Crystal, Space group, System, Method, Heat of formation [eV per atom]
UCo2B2, No. 139, no spin, DFT (r2SCAN), -0.33